Simulation summary

V-Mo-Mn compound VMoMn4 (C2) by r2SCAN -> bare plasma frequency ω_pl 1.42 eV, rms electron group velocity at E_F 1.24 ×10⁵ m/s, resistivity–mean free path product (ρλ) 32.7 ×10⁻¹⁶ Ω m², smallest principal plasma frequency 1.19 eV, Drude plasma energy (maximum over directions) 1.65 eV, electrical resistivity times electron mean free path (ρ·λ) for transport along the best axis 25.2 ×10⁻¹⁶ Ω m²
Sr2GeSe4 (P21/m) by r²SCAN+rVV10 -> m_e* 0.71 m_0
Ca-Cu-Au compound CaCuAu11 (C2/m) by r2SCAN -> heat of formation -0.2 eV per atom
La-Pt-Sn compound La3Pt4Sn4 (Immm) by r2SCAN -> CIE 1976 lightness 69, CIELAB a* (+ red, − green) 0.00, b* (CIELAB color) 3, metric chroma C*_ab 3
lanthanum molybdenum fluoride (LaMoF6) (C2/m) by r²SCAN+U -> average atomic basin volume of lanthanum from Bader analysis 18.2 Å³, average atomic basin volume of molybdenum from Bader analysis 13.4 Å³, average atomic basin volume of fluorine from Bader analysis 13.7 Å³
ScZr2Ge2 (P4/mbm) by r2SCAN -> ρ × λ (worst axis) 31.0 ×10⁻¹⁶ Ω m², degree of transport spin polarisation 40 %
AsBa2CuP (Pmmn) by r²SCAN+rVV10 (remark: elastically unstable) -> elastic stiffness constant C44 25.2 GPa, elastic stiffness constant C55 -2.9 GPa, elastic stiffness constant C66 23.2 GPa
strontium copper gold arsenide (Sr2Cu3AuAs4) (P-4m2) by r2SCAN -> number of electrons in occupied 3d states per Cu atom 9.7, centroid of the occupied Cu 3d PDOS (E_F = 0) -3.12 eV, number of electrons in occupied 5d states per Au atom 9.7, centroid of the occupied Au 5d PDOS (E_F = 0) -4.89 eV, number of electrons in occupied 4s states per As atom 1.8, centroid of the occupied As 4s PDOS (E_F = 0) -11.16 eV
potassium lead yttrium bromide (KPb2YBr8) (P2/m) by r²SCAN+rVV10 -> energy above the hull (EAH) 54 meV/atom, cohesive energy of the solid 3.48 eV per atom, theoretical density 4.57 g/cm3, formation energy per atom including spin-orbit coupling -1.483 eV per atom
Nb5Fe4Si4 (I4/m) by r2SCAN -> d_NN(Fe–Si) 2.35 Å, d_NN(Nb–Si) 2.59 Å
C6H4N2O (P21/c) by r²SCAN+rVV10 -> number of electrons in occupied 2p states per C atom 2.6, occupied C 2p band center relative to the valence band maximum -5.09 eV, number of electrons in occupied 1s states per H atom 0.6, occupied H 1s band center relative to the valence band maximum -6.24 eV, number of electrons in occupied 2p states per O atom 4.5, occupied O 2p band center relative to the valence band maximum -2.53 eV
lanthanum platinum telluride (La5PtTe2) (Pbam) by r²SCAN+rVV10 -> zz component of the Te electric-field-gradient tensor in its principal axis system -3.11 ×10²¹ V/m², η_Q(Te) 0.59
cadmium nickel rhodium fluoride (CdNiRhF6) (P-31c) by r²SCAN+U -> total magnetic moment per atom 0.1 μ_B/atom
thallium palladium fluoride (TlPdF4) (C2/c) by r²SCAN shifted to the HSE06 gap -> calculated optical absorption onset relative to E_g 0.11 eV, direct absorption onset at α = 10 μm⁻¹ 2.10 eV, linear absorption coefficient (direct transitions, 589 nm) 11 per μm, ideal solar cell efficiency for a 0.5 μm thick absorber with direct absorption only 22.4 %
indium neptunium chloride (InNpCl5) (C2/c) by r²SCAN+rVV10 -> volume 30 Å3/atom
Cs2Cu2US4 (C2/m) by HSE06 -> calculated minimum vertical gap between the valence and conduction bands 1.97 eV